According to r2SCAN, orthorhombic Mg5HfPd6 (Immm) has a real part of the dielectric function at 633 nm of -9.3 and an ε_2 at 633 nm of 12.
At the r2SCAN+rVV10 shifted to the HSE06 gap level, monoclinic Sr4GeI4 (C2/m) shows a refractive index extrapolated to infinite wavelength of 2.40, a high-frequency dielectric constant of 5.78, a refractive index n (λ = 589 nm) of 2.75, a long-wavelength birefringence of 0.111, a birefringence at 589 nm of 0.409 and a direct absorption edge (α = 1 μm⁻¹) of 1.05 eV.
At the r2SCAN level, the 193Ir Mössbauer resonance in monoclinic NiIrGe2 (P2_1/m) shows a chemical isomer shift of Ir relative to iridium metal of -0.33 mm/s.
According to r2SCAN+rVV10, orthorhombic Y4InTe3 (Cmmm) has a ρλ along the worst axis of 27.8 ×10⁻¹⁶ Ω m².